{"formula": "HoFe4Ge2", "sg": "P42/mnm", "xc": "r2SCAN meta-GGA", "D_calc [g/cm³]": 8.41, "energy relative to competing phases [meV atom⁻¹]": 65, "N(EF) [per eV per atom]": 0.50}
{"formula": "Zr₂Mg", "sg": "R3̄m", "xc": "r2SCAN meta-GGA", "D_calc [g/cm³]": 4.87, "energy relative to competing phases [meV atom⁻¹]": 57, "cohesive energy [eV per atom]": 4.32, "N(EF) [per eV per atom]": 0.45}
{"formula": "K₂TeO₄", "sg": "P2₁/c", "xc": "r²SCAN+rVV10", "D_calc [g/cm³]": 3.90, "cohesive energy [eV per atom]": 3.86}
{"formula": "rock-salt TiN", "sg": "Fm3̄m", "xc": "vdW-DF3-opt2", "D_calc [g/cm³]": 5.46, "energy relative to competing phases [meV atom⁻¹]": -77, "N(EF) [per eV per atom]": 0.42, "lab value": "density 5.43 g/cm³ (theoretical density)"}
{"formula": "Ti₃NiS₆", "sg": "R3̄", "xc": "r2SCAN meta-GGA", "D_calc [g/cm³]": 3.81, "energy relative to competing phases [meV atom⁻¹]": -2, "cohesive energy [eV per atom]": 5.04, "N(EF) [per eV per atom]": 0.43}
{"formula": "MgCu₂SiTeS₃", "sg": "Cm", "xc": "r2SCAN meta-GGA", "D_calc [g/cm³]": 4.07, "energy relative to competing phases [meV atom⁻¹]": 71, "cohesive energy [eV per atom]": 3.84}
{"formula": "CuIn3P2S2", "sg": "Fmm2", "xc": "r2SCAN meta-GGA", "D_calc [g/cm³]": 4.71, "energy relative to competing phases [meV atom⁻¹]": 18, "cohesive energy [eV per atom]": 3.46}
{"formula": "GaTi₄C₂", "sg": "Cmcm", "xc": "r2SCAN meta-GGA", "D_calc [g/cm³]": 5.21, "energy relative to competing phases [meV atom⁻¹]": 36, "cohesive energy [eV per atom]": 6.06, "N(EF) [per eV per atom]": 0.50}
{"formula": "IrLa₄Se₃", "sg": "Cmmm", "xc": "r²SCAN+rVV10", "D_calc [g/cm³]": 7.23, "energy relative to competing phases [meV atom⁻¹]": 21, "cohesive energy [eV per atom]": 5.96, "N(EF) [per eV per atom]": 0.77}
{"formula": "HgAsO₃", "sg": "P3̄1m", "xc": "r²SCAN+rVV10", "D_calc [g/cm³]": 6.91, "energy relative to competing phases [meV atom⁻¹]": -8, "cohesive energy [eV per atom]": 3.56}
{"formula": "In₂Sr₃Ge", "sg": "Cmcm", "xc": "r2SCAN meta-GGA", "D_calc [g/cm³]": 4.64, "energy relative to competing phases [meV atom⁻¹]": 18, "cohesive energy [eV per atom]": 2.96, "N(EF) [per eV per atom]": 0.41}
{"formula": "Heusler InPd₂Sc", "sg": "Fm3̄m", "xc": "r2SCAN meta-GGA", "D_calc [g/cm³]": 8.88, "energy relative to competing phases [meV atom⁻¹]": -49, "cohesive energy [eV per atom]": 4.53, "N(EF) [per eV per atom]": 0.48}
{"formula": "La2MgMnO6", "sg": "P21/c", "xc": "r²SCAN+U", "D_calc [g/cm³]": 6.43, "energy relative to competing phases [meV atom⁻¹]": -77}
{"formula": "In₃CdSb₃Te", "sg": "R3m", "xc": "r²SCAN+rVV10", "D_calc [g/cm³]": 5.67, "energy relative to competing phases [meV atom⁻¹]": 42, "cohesive energy [eV per atom]": 2.76}
{"formula": "Ru₃Co", "sg": "P6₃/mmc", "xc": "r2SCAN meta-GGA", "D_calc [g/cm³]": 11.77, "energy relative to competing phases [meV atom⁻¹]": 128, "cohesive energy [eV per atom]": 5.78, "N(EF) [per eV per atom]": 0.99}
{"formula": "CuLa₃O₆", "sg": "P2/m", "xc": "r²SCAN+U", "D_calc [g/cm³]": 6.43, "energy relative to competing phases [meV atom⁻¹]": 8}
{"formula": "wolframite-type ScTaO4", "sg": "P2/c", "xc": "r²SCAN+D4", "D_calc [g/cm³]": 6.94, "energy relative to competing phases [meV atom⁻¹]": -73}
{"formula": "CaMnO3", "sg": "Pnma", "xc": "r2SCAN meta-GGA", "D_calc [g/cm³]": 4.64, "energy relative to competing phases [meV atom⁻¹]": 5, "cohesive energy [eV per atom]": 5.39}
{"formula": "Sr₂N", "sg": "R3̄m", "xc": "r²SCAN+rVV10", "D_calc [g/cm³]": 3.57, "energy relative to competing phases [meV atom⁻¹]": -94, "cohesive energy [eV per atom]": 3.62, "N(EF) [per eV per atom]": 0.29, "lab value": "density 3.547 g/cm³ (X-ray)"}
{"formula": "RhNi₃Si₄", "sg": "Pm", "xc": "r2SCAN meta-GGA", "D_calc [g/cm³]": 6.53, "energy relative to competing phases [meV atom⁻¹]": 2, "cohesive energy [eV per atom]": 5.31, "N(EF) [per eV per atom]": 0.24}
{"formula": "Ga₄GeAs₂Te", "sg": "I4̄2m", "xc": "r²SCAN+rVV10", "D_calc [g/cm³]": 5.37, "energy relative to competing phases [meV atom⁻¹]": 15, "cohesive energy [eV per atom]": 3.41}
{"formula": "AuCa₆", "sg": "P2₁/m", "xc": "r2SCAN meta-GGA", "D_calc [g/cm³]": 2.75, "energy relative to competing phases [meV atom⁻¹]": 20, "cohesive energy [eV per atom]": 2.55, "N(EF) [per eV per atom]": 0.94}
{"formula": "Zr₂GeTe", "sg": "P6₃/mmc", "xc": "r2SCAN meta-GGA", "D_calc [g/cm³]": 6.71, "energy relative to competing phases [meV atom⁻¹]": 214, "cohesive energy [eV per atom]": 5.16, "N(EF) [per eV per atom]": 0.55}
{"formula": "Mo₂Hf₂C₃", "sg": "R3̄m", "xc": "r2SCAN meta-GGA", "D_calc [g/cm³]": 11.17, "energy relative to competing phases [meV atom⁻¹]": 69, "cohesive energy [eV per atom]": 7.30, "N(EF) [per eV per atom]": 0.41}
{"formula": "In₄PtY", "sg": "Cmcm", "xc": "r2SCAN meta-GGA", "D_calc [g/cm³]": 8.93, "energy relative to competing phases [meV atom⁻¹]": 39, "cohesive energy [eV per atom]": 3.83, "N(EF) [per eV per atom]": 0.23}
{"formula": "CrCuCs₂S₄", "sg": "Fddd", "xc": "r2SCAN meta-GGA", "D_calc [g/cm³]": 3.62, "energy relative to competing phases [meV atom⁻¹]": 8, "cohesive energy [eV per atom]": 3.57, "N(EF) [per eV per atom]": 0.54}
{"formula": "Mg₃Y₄Li", "sg": "R3̄m", "xc": "r2SCAN meta-GGA", "D_calc [g/cm³]": 3.29, "energy relative to competing phases [meV atom⁻¹]": 40, "cohesive energy [eV per atom]": 2.94, "N(EF) [per eV per atom]": 1.19}
{"formula": "half-Heusler SnNiTi", "xc": "r²SCAN+rVV10", "D_calc [g/cm³]": 7.34, "energy relative to competing phases [meV atom⁻¹]": -135, "cohesive energy [eV per atom]": 5.03, "lab value": "density 7.14 g/cm³ (AgAsMg type, powder, X-ray density)"}
{"formula": "SnPtSc", "sg": "P6̄2c", "xc": "r2SCAN meta-GGA", "D_calc [g/cm³]": 10.21, "energy relative to competing phases [meV atom⁻¹]": 28, "cohesive energy [eV per atom]": 5.40, "N(EF) [per eV per atom]": 0.43}
{"formula": "Co₃Fe₅", "sg": "Im3̄m", "xc": "r2SCAN meta-GGA", "D_calc [g/cm³]": 8.30, "energy relative to competing phases [meV atom⁻¹]": -1, "cohesive energy [eV per atom]": 4.86, "N(EF) [per eV per atom]": 0.24}
{"formula": "In₂Li₂GeS₆", "sg": "Cc", "xc": "r²SCAN+rVV10", "D_calc [g/cm³]": 3.42, "energy relative to competing phases [meV atom⁻¹]": 1, "cohesive energy [eV per atom]": 3.75, "lab value": "density 3.444 g/cm³ (monoclinic, calculated from X-ray cell)"}
{"formula": "Co₃Mn", "sg": "Pmmn", "xc": "r2SCAN meta-GGA", "D_calc [g/cm³]": 8.27, "energy relative to competing phases [meV atom⁻¹]": 181, "cohesive energy [eV per atom]": 4.28, "N(EF) [per eV per atom]": 0.86}